BeSiN2 (#112) by r2SCAN meta-GGA => shear elastic modulus 191 GPa, modulus of elasticity 453 GPa
CsRbMgHg2Te4 (#46) by r²SCAN+rVV10 => shear elastic modulus 8 GPa, modulus of elasticity 21 GPa
HfI2 (#194) by r²SCAN+D4 => shear elastic modulus 19 GPa, modulus of elasticity 47 GPa
Pa2CdC (#194) by DFT (PBEsol) => shear elastic modulus 37 GPa, modulus of elasticity 96 GPa
NiBeSi (#216) by r2SCAN meta-GGA => shear elastic modulus 40 GPa, modulus of elasticity 111 GPa
RaLa4Si3O13 (#173) by r2SCAN meta-GGA => shear elastic modulus 51 GPa, modulus of elasticity 133 GPa
Ga2Ge2S7 (Imm2) by r²SCAN+rVV10 => shear elastic modulus 22 GPa, modulus of elasticity 55 GPa
NbNiOs (Pnma) by r2SCAN meta-GGA => shear elastic modulus 101 GPa, modulus of elasticity 267 GPa